With AM05, we obtain for trigonal AlBN$_{2}$ (P3m1) (at 4 GPa) a cell volume per atom of 8.1 Å^3/atom.
With GGA-PBEsol, we obtain for La2FeAlO6 (P4/mmm) (at 10 GPa) a cell volume per atom of 10.4 Å^3/atom.